V13Pd3 in Amm2 by HISS → near-Fermi-level density of states (DOS, window half-width ≈ 0.4 eV) 0.688 states/eV per atom
tetragonal MgLa$_{2}$Rh$_{4}$Si$_{3}$ in P$\bar{4}$m2, neutral native lanthanum interstitial, 30-atom cell by vdW-DF → near-Fermi-level density of states (DOS, window half-width ≈ 0.4 eV) 0.538 states/eV per atom
triclinic Ti$_{3}$Sn$_{6}$S$_{6}$P$_{2}$Se$_{10}$ in P1, close pair by HSE06+D3(BJ) → near-Fermi-level density of states (DOS, window half-width ≈ 0.4 eV) 0.366 states/eV per atom
tetragonal CuZrP$_{2}$ in P4/nmm, cobalt replacing copper, 1 in 8 by DFT-PBEsol → near-Fermi-level density of states (DOS, window half-width ≈ 0.4 eV) 0.303 states/eV per atom
trigonal Pd$_{6}$Ge$_{2}$S in P31m by vdW-DF-cx → near-Fermi-level density of states (DOS, window half-width ≈ 0.4 eV) 0.400 states/eV per atom
orthorhombic NbRh in Pmma, cadmium replacing rhodium (site 2 of 2), 16.7% Cd by DFT-r2SCAN → near-Fermi-level density of states (DOS, window half-width ≈ 0.4 eV) 0.756 states/eV per atom
orthorhombic LuPtAl in Pnma, hafnium replacing lutetium, 1 in 8 by r2SCAN+SOC → near-Fermi-level density of states (DOS, window half-width ≈ 0.4 eV) 0.458 states/eV per atom
trigonal SrCoSeO$_{6}$ in P312, neutral lithium interstitial, 27-atom cell by r2SCAN+rVV10 → near-Fermi-level density of states (DOS, window half-width ≈ 0.4 eV) 0.180 states/eV per atom, spin polarisation near the Fermi level -94.61 %, total spin moment m$_{s}$ of the cell 2 Bohr magnetons, largest local magnetic moment (spin contribution) 0.485 Bohr magnetons
trigonal Mo$_{3}$VS$_{6}$Se$_{2}$ in P3m1, neutral vanadium antisite on the sulfur site (site 6 of 6), 36-atom cell by r2SCAN+D3(BJ) → near-Fermi-level density of states (DOS, window half-width ≈ 0.4 eV) 0.330 states/eV per atom, spin polarisation near the Fermi level -5.68 %, total spin moment m$_{s}$ of the cell 7.174 Bohr magnetons, largest local magnetic moment (spin contribution) 2.774 Bohr magnetons
trigonal TiTaN in P3m1 by DFT-HSE06 → near-Fermi-level density of states (DOS, window half-width ≈ 0.4 eV) 0.196 states/eV per atom
L11 PtCu in R-3m by N12 → near-Fermi-level density of states (DOS, window half-width ≈ 0.4 eV) 0.490 states/eV per atom
Hf3Si2 in P4/mbm, Ni substituting for Hf (4-fold site), 1 in 18 by vdW-DF3-opt2 → near-Fermi-level density of states (DOS, window half-width ≈ 0.4 eV) 0.658 states/eV per atom
Ca2RhAgN in P4/mmm, neutral Ag vacancy, 30-atom cell by DFT-PBEsol → near-Fermi-level density of states (DOS, window half-width ≈ 0.4 eV) 0.399 states/eV per atom
orthorhombic NbV$_{3}$Mo$_{2}$Si$_{2}$ in Pmm2 by DFT-PBEsol → near-Fermi-level density of states (DOS, window half-width ≈ 0.4 eV) 0.780 states/eV per atom, Voigt–Reuss–Hill shear modulus 122.4 GPa, polycrystalline Young's modulus (Hill) 311.0 GPa, Γ-point frequency of the computational cell's topmost phonon branch 356.3 cm^-1, energy relative to the composition-weighted average of V$_{2}$MoSi and Nb$_{2}$MoSi in their P42/mmc forms 17.27 meV per atom, Poisson's ratio (Hill) 0.271
monoclinic La$_{3}$Pt$_{4}$Zn$_{4}$ in C2/m by BEEF-vdW → near-Fermi-level density of states (DOS, window half-width ≈ 0.4 eV) 0.527 states/eV per atom
monoclinic ordered HfPtSe$_{2.5}$Te$_{1.5}$ in Pm, neutral fluorine interstitial, 24-atom cell by r2SCAN+D3(BJ) → near-Fermi-level density of states (DOS, window half-width ≈ 0.4 eV) 0.202 states/eV per atom
Hf4Nb2C3N3 in P2/m by DFT (LDA) → near-Fermi-level density of states (DOS, window half-width ≈ 0.4 eV) 0.282 states/eV per atom
trigonal Ba$_{5}$V$_{5}$O$_{14}$ in P$\bar{3}$m1, lutetium replacing barium (9-fold site), 1 in 5 by DFT-r2SCAN (remark: doubtful) → near-Fermi-level density of states (DOS, window half-width ≈ 0.4 eV) 0.295 states/eV per atom, spin polarisation near the Fermi level 26.25 %, total spin moment m$_{s}$ of the cell 4.607 Bohr magnetons, largest local magnetic moment (spin contribution) 1.989 Bohr magnetons
Y8Ge5S in I-4, neutral Ge vacancy (site 1 of 2), 28-atom cell by DFT-PBEsol → near-Fermi-level density of states (DOS, window half-width ≈ 0.4 eV) 0.777 states/eV per atom
monoclinic Sr$_{2}$Pt$_{4}$Si$_{3}$ in C2, neutral strontium antisite on the platinum site (4-fold site), 36-atom cell by DFT-PBEsol → near-Fermi-level density of states (DOS, window half-width ≈ 0.4 eV) 0.436 states/eV per atom
Ti5In2 in C2/m by r2SCAN+D3(BJ)-ATM+SOC → near-Fermi-level density of states (DOS, window half-width ≈ 0.4 eV) 1.028 states/eV per atom
ZrGe in Cmcm, neutral Ge interstitial, 24-atom cell by DFT-r2SCAN → near-Fermi-level density of states (DOS, window half-width ≈ 0.4 eV) 0.362 states/eV per atom
hexagonal YAu$_{2}$Al$_{3}$ in P6/mmm, zinc replacing aluminum, 1 in 18 by DFT-HSE06 → near-Fermi-level density of states (DOS, window half-width ≈ 0.4 eV) 0.229 states/eV per atom
Ti2NbSn in P4/mmm, Hf substituting for Ti, 1 in 16 by r2SCAN+SOC → near-Fermi-level density of states (DOS, window half-width ≈ 0.4 eV) 0.834 states/eV per atom